At the r2SCAN+rVV10 level, SnMoN [Pnma] shows a ρ of 8.30 g/cm^3, an E$_{hull}$ (compound itself excluded from the hull) of 478 meV/atom, an atomization energy per atom of 4.68 eV atom⁻¹ and a density of states at the Fermi level of 0.26 per eV per atom.
According to r²SCAN, CoVWN$_4$ [P3m1] has a ρ of 8.18 g/cm^3, an E$_{hull}$ (compound itself excluded from the hull) of 63 meV/atom, an atomization energy per atom of 5.75 eV atom⁻¹ and a density of states at the Fermi level of 0.08 per eV per atom.
According to r2SCAN+U+rVV10, (H$_3$O)Fe$_2$O(AsF$_5$)(AsF$_6$)$_3$F$_2$ [C2/m] has a ρ of 3.16 g/cm^3.
At the r2SCAN+rVV10 level, Cu$_4$SnTe$_4$ [C2/m] shows a ρ of 6.51 g/cm^3, an E$_{hull}$ (compound itself excluded from the hull) of 42 meV/atom, an atomization energy per atom of 3.43 eV atom⁻¹ and a density of states at the Fermi level of 0.27 per eV per atom.
At the r²SCAN level, K$_6$CdP$_2$Te [R$\bar{3}$m] shows a ρ of 2.30 g/cm^3, an E$_{hull}$ (compound itself excluded from the hull) of 1 meV/atom and an atomization energy per atom of 2.23 eV atom⁻¹.
At the r2SCAN+rVV10 level, Ru$_2$P$_2$S [P2$_1$/c] shows a ρ of 6.83 g/cm^3, an E$_{hull}$ (compound itself excluded from the hull) of 83 meV/atom and an atomization energy per atom of 5.36 eV atom⁻¹.
At the r2SCAN+rVV10 level, Y$_2$TiO$_7$ [C2/m] shows a ρ of 4.20 g/cm^3, an E$_{hull}$ (compound itself excluded from the hull) of 152 meV/atom and an atomization energy per atom of 6.25 eV atom⁻¹.
At the r²SCAN level, Pt$_4$Ge$_5$ [Pnma] shows a ρ of 12.28 g/cm^3, an E$_{hull}$ (compound itself excluded from the hull) of 24 meV/atom, an atomization energy per atom of 5.09 eV atom⁻¹ and a density of states at the Fermi level of 0.30 per eV per atom.